First-principles data

r2SCAN+rVV10 predicts that amorphous In60Sn24Si16 oxide (remark: a learned potential made the glass; this method failed its lab check; its conductivities tend to be low) has an Allen-Feldman thermal conductivity at 300 K of 0.682 W/(m·K) and a thermal diffusivity coefficient at 300 K of 0.287 mm²/s.
r2SCAN+rVV10 gives amorphous As28Ga12Ge11Se49 (remark: a learned potential made the glass; this method failed its lab check; its conductivities tend to be low) an Allen-Feldman thermal conductivity at 300 K of 0.180 W/(m·K) and a thermal diffusivity coefficient at 300 K of 0.125 mm²/s.
r2SCAN+rVV10 predicts that glassy germanium-silicon-tellurium (8 at.% Ge, 12 at.% Si and 80 at.% Te) (remark: a learned potential made the glass; this method failed its lab check; its conductivities tend to be low) has an Allen-Feldman thermal conductivity at 300 K of 0.118 W/(m·K) and a thermal diffusivity coefficient at 300 K of 0.107 mm²/s.
r2SCAN+rVV10 predicts that glassy Si₁₉.₉Ti₇.₄Ca₄.₆B₃.₅O₆₄.₅ (remark: a learned potential made the glass; this method failed its lab check; its conductivities tend to be low) has an Allen-Feldman thermal conductivity at 300 K of 0.799 W/(m·K) and a thermal diffusivity coefficient at 300 K of 0.423 mm²/s.
r2SCAN+rVV10 gives amorphous Si90Zr10 oxide (remark: a learned potential made the glass; the cells have voids; this method failed its lab check; its conductivities tend to be low) an Allen-Feldman thermal conductivity at 300 K of 0.872 W/(m·K) and a thermal diffusivity coefficient at 300 K of 0.515 mm²/s.
r2SCAN+rVV10 predicts that glassy Zn₂₇.₉Ga₉.₇Si₆.₆O₅₅.₈ (remark: a learned potential made the glass; this method failed its lab check; its conductivities tend to be low) has an Allen-Feldman thermal conductivity at 300 K of 0.706 W/(m·K) and a thermal diffusivity coefficient at 300 K of 0.280 mm²/s.
r2SCAN+rVV10 gives glassy arsenic-tellurium (31 at.% As and 69 at.% Te) (remark: a learned potential made the glass; this method failed its lab check; its conductivities tend to be low) an Allen-Feldman thermal conductivity at 300 K of 0.135 W/(m·K) and a thermal diffusivity coefficient at 300 K of 0.112 mm²/s.
r2SCAN+rVV10 gives glassy germanium-antimony-sulfur (30 at.% Ge, 33 at.% Sb and 37 at.% S) (remark: a learned potential made the glass; this method failed its lab check; its conductivities tend to be low) an Allen-Feldman thermal conductivity at 300 K of 0.181 W/(m·K) and a thermal diffusivity coefficient at 300 K of 0.125 mm²/s.
r2SCAN+rVV10 predicts that amorphous C65Si35 at 2.462 g/cm³ (remark: a learned potential made the glass; this method failed its lab check; its conductivities tend to be low) has an Allen-Feldman thermal conductivity at 300 K of 1.04 W/(m·K) and a thermal diffusivity coefficient at 300 K of 0.545 mm²/s.
r2SCAN+rVV10 predicts that amorphous B60N32Si8 at 2.116 g/cm³ (remark: a learned potential made the glass; this method failed its lab check; its conductivities tend to be low) has an Allen-Feldman thermal conductivity at 300 K of 1.27 W/(m·K) and a thermal diffusivity coefficient at 300 K of 0.648 mm²/s.
r2SCAN+rVV10 gives glassy indium-silver-tellurium-selenium (11 at.% In, 7 at.% Ag, 30 at.% Te and 52 at.% Se) (remark: a learned potential made the glass; this method failed its lab check; its conductivities tend to be low) an Allen-Feldman thermal conductivity at 300 K of 0.157 W/(m·K) and a thermal diffusivity coefficient at 300 K of 0.117 mm²/s.
r2SCAN+rVV10 predicts that glassy Al₁₇.₄Si₁₀.₇P₅.₅Li₃.₃O₆₃ (remark: a learned potential made the glass; this method failed its lab check; its conductivities tend to be low) has an Allen-Feldman thermal conductivity at 300 K of 0.959 W/(m·K) and a thermal diffusivity coefficient at 300 K of 0.470 mm²/s.
r2SCAN+rVV10 predicts that amorphous B50C50 at 2.099 g/cm³ (remark: a learned potential made the glass; this method failed its lab check; its conductivities tend to be low) has an Allen-Feldman thermal conductivity at 300 K of 1.63 W/(m·K) and a thermal diffusivity coefficient at 300 K of 0.794 mm²/s.
r2SCAN+rVV10 gives glassy Hf₂₁.₄La₁₀.₉Zr₂.₈O₆₄.₉ (remark: a learned potential made the glass; this method failed its lab check; its conductivities tend to be low) an Allen-Feldman thermal conductivity at 300 K of 0.777 W/(m·K) and a thermal diffusivity coefficient at 300 K of 0.327 mm²/s.
r2SCAN+rVV10 predicts that amorphous In71Ga23Sn6 oxide (remark: a learned potential made the glass; this method failed its lab check; its conductivities tend to be low) has an Allen-Feldman thermal conductivity at 300 K of 0.790 W/(m·K) and a thermal diffusivity coefficient at 300 K of 0.314 mm²/s.
r2SCAN+rVV10 gives glassy Si₁₇.₄Al₈.₇Ti₈.₇O₆₅.₂ (remark: a learned potential made the glass; this method failed its lab check; its conductivities tend to be low) an Allen-Feldman thermal conductivity at 300 K of 0.918 W/(m·K) and a thermal diffusivity coefficient at 300 K of 0.477 mm²/s.